* NaCdPuCl6 [P-31c]: r2SCAN+U energy above the convex hull 27 meV/atom, density 3.92 g/cm3
* Ag$_3$In$_8$Ga [Pm$\bar{3}$m]: DFT-r2SCAN L* value 93, redness (a*) 0.00, colour coordinate b* 1, CIELAB chroma 1
* AgZn$_6$Al$_3$ [P$\bar{3}$m1]: DFT-r2SCAN modulus of elasticity in shear 30.0 GPa, E 81.3 GPa, Poisson coefficient 0.35, density 6.36 g/cm3, bulk modulus 91.1 GPa, universal anisotropic index 2.1
* Ni$_4$AuSe$_8$ [F$\bar{4}$3m]: DFT-r2SCAN ⟨q$_{Bader}$⟩(Ni) 0.51 e, ⟨q$_{Bader}$⟩(Au) 0.02 e, ⟨q$_{Bader}$⟩(Se) -0.26 e
* YHfFe$_4$ [F$\bar{4}$3m]: DFT-r2SCAN closest Fe–Fe contact distance 2.54 Å, Hf–Fe nearest-neighbor distance 2.98 Å, Y–Fe nearest-neighbor distance 2.98 Å
* K$_3$SnCl$_6$ [R$\bar{3}$]: r2SCAN+rVV10 EFG V$_{zz}$ (K) 1.47 ×10²¹ V/m², K-site field-gradient asymmetry parameter 0.88, absolute value of the nuclear quadrupole coupling constant of potassium 2.15 MHz, max. NQR freq. (K) 1.20 MHz
* VNiRuIr [Pmmm]: DFT-r2SCAN ΔH$_f$ -0.3 eV atom⁻¹
* Pd5Ag [Pmmn]: DFT-r2SCAN saturation magnetisation μ_0M_s 0.19 T, electron spin polarisation at ε$_F$ -50 %